hybrid DFT (HSE06) run on monoclinic hafnium oxide (#14), tellurium substitutional on oxygen (Te_O), on the O site with 4 Hf neighbours at a mean 2.20 Å, net spin 1 μB at charge +3 and 0 μB at charge +2, in a metastable form at charge +2 (remark: it has rearranged away from the named sites; one charge is never the lowest (negative U)) finished: offset ΔQ of the potential energy curve minima for charge states +3 and +2 = 3.46 amu^½ Å, ΔR_max between charge states +3 and +2 = 0.25 Å
HISS run on β-silicon nitride (#176), platinum substitutional on silicon (Pt_Si), net spin 1 μB at charge -3 and 0 μB at charge -4 (remark: an unsure charge correction) finished: offset ΔQ of the potential energy curve minima for charge states -3 and -4 = 4.65 amu^½ Å, ΔR_max between charge states -3 and -4 = 0.30 Å
DFT (r2SCAN) run on diamond cubic silicon, zinc-boron pair (Zn_Si–B_Si), net spin 0 μB at charge -1 and 1 μB at charge -2 (remark: the pair isn't bound at some charges) finished: offset ΔQ of the potential energy curve minima for charge states -1 and -2 = 3.28 amu^½ Å, ΔR_max between charge states -1 and -2 = 0.37 Å
DFT (r2SCAN) run on quartz (silica) (#154), interstitial nitrogen atom (Nᵢ), net spin 1 μB at charge 0 and 0 μB at charge -1 finished: offset ΔQ of the potential energy curve minima for charge states 0 and -1 = 6.24 amu^½ Å, ΔR_max between charge states 0 and -1 = 0.46 Å